Simulation summary

compound; symmetry; functional; result
FeRhSbO6; P-31c, no. 163; r²SCAN+U; E_form -1.4 eV per atom
ZnFe2V3O11; P-1; r²SCAN+U; bulk modulus 101 GPa